Simulation summary

We ran r2SCAN on r2SCAN+rVV10 geometries on intact adsorbed Hf(NMe2)4 on surface-fluorinated (-111)-oriented monoclinic HfO2 (fluorine areal density 18.3 nm⁻²) (coverage 0.76 per nm²) (remark: the surface is metastable, as it has a lower form; a bond of the surface opens) and found that its ΔVL on adsorption with respect to the adsorbate-free substrate is -2.31 eV.

When the adsorbed product of the step OH* + EtSH → SEt* + H2O on α-cristobalite SiO2(101) with 4.9 single silanols per nm² (coverage 0.61 per nm²) is calculated with r2SCAN on r2SCAN+rVV10 geometries (remark: the product may have lower forms), the ΔVL on adsorption with respect to the adsorbate-free substrate is -0.24 eV.

We ran r2SCAN on r2SCAN+rVV10 geometries on intact adsorbed Hf(OMe)4 on hydroxylated α-Al2O3(0001) surface with 15.3 bridging OH groups per nm² (coverage 0.73 per nm²) and found that its ΔVL on adsorption with respect to the adsorbate-free substrate is 0.79 eV.

We ran r2SCAN on r2SCAN+rVV10 geometries on reacted AlMe3 (split into C2H6AlCl (with Cl from the slab, with no bond to the surface) and CH3 (on Si)) on Si(111), with one Cl on each top Si atom (coverage 0.87 per nm²) (remark: other products may be lower) and found that its ΔVL on adsorption with respect to the adsorbate-free substrate is -0.04 eV.